Compound; Symmetry; Theory; Magnetization M [μB per atom]; measured
inverse spinel FeMn₂O₄; Imma; DFT-r2SCAN; 0.00; FeMn2O4 (spinel): saturation moment per atom 0.221 μB
As₂BaRh₃; P6/mmm; DFT-r2SCAN; 0.00; -